According to r²SCAN, IrAl2 [Pnma, No. 62] has an ε″ (interband, 0.5 eV) of 16, an ε″ (interband, 0.75 eV) of 11, an ε″ (interband, 1 eV) of 11, an ε″ (interband, 1.25 eV) of 11, an ε″ (interband, 1.5 eV) of 8.9 and an ε″ (interband, 2 eV) of 10. At the r²SCAN level, Ag2Au8Al [C2/m, No. 12] shows an ε″ (interband, 0.5 eV) of 100, an ε″ (interband, 0.75 eV) of 57, an ε″ (interband, 1 eV) of 27, an ε″ (interband, 1.25 eV) of 13, an ε″ (interband, 1.5 eV) of 7.5 and an ε″ (interband, 2 eV) of 3.9. At the r²SCAN level, Ni5PdSbTe2 [I4mm, No. 107] shows an ε″ (interband, 3 eV) of 7.2 and an ε″ (interband, 5 eV) of 7.3. At the r²SCAN level, HfNb2Ge2 [P4/mbm] shows an ε″ (interband, 0.5 eV) of 50, an ε″ (interband, 0.75 eV) of 50, an ε″ (interband, 1 eV) of 41, an ε″ (interband, 1.25 eV) of 36, an ε″ (interband, 1.5 eV) of 27 and an ε″ (interband, 2 eV) of 22. According to r²SCAN, Ti2Co2Pd [P4/mbm, No. 127] has an ε″ (interband, 3 eV) of 25 and an ε″ (interband, 5 eV) of 8.9. At the r²SCAN level, Li3La2AlSn4 [P-4m2] shows an ε″ (interband, 0.5 eV) of 46, an ε″ (interband, 0.75 eV) of 21, an ε″ (interband, 1 eV) of 17, an ε″ (interband, 1.25 eV) of 15, an ε″ (interband, 1.5 eV) of 17 and an ε″ (interband, 2 eV) of 21. At the r²SCAN level, Sc3Pd2In [P4/mmm] shows an ε″ (interband, 3 eV) of 7.6 and an ε″ (interband, 5 eV) of 13. According to r²SCAN, La2CoRuSi2 [P-4m2] has an ε″ (interband, 0.5 eV) of 40, an ε″ (interband, 0.75 eV) of 24, an ε″ (interband, 1 eV) of 32, an ε″ (interband, 1.25 eV) of 28, an ε″ (interband, 1.5 eV) of 22 and an ε″ (interband, 2 eV) of 17. According to r²SCAN, WPd6Au [P4/mmm, No. 123] has an ε″ (interband, 3 eV) of 20 and an ε″ (interband, 5 eV) of 6.2. At the r²SCAN level, Fe2Pt3Ag [P4/mmm, No. 123] shows an ε″ (interband, 3 eV) of 15 and an ε″ (interband, 5 eV) of 5.9. At the r²SCAN level, Cu4GaP10 [R3m, No. 160] shows an ε″ (interband, 3 eV) of 12 and an ε″ (interband, 5 eV) of 13. According to r²SCAN, ZrIn2 [Pnma, No. 62] has an ε″ (interband, 0.5 eV) of 37, an ε″ (interband, 0.75 eV) of 27, an ε″ (interband, 1 eV) of 27, an ε″ (interband, 1.25 eV) of 24, an ε″ (interband, 1.5 eV) of 22 and an ε″ (interband, 2 eV) of 20.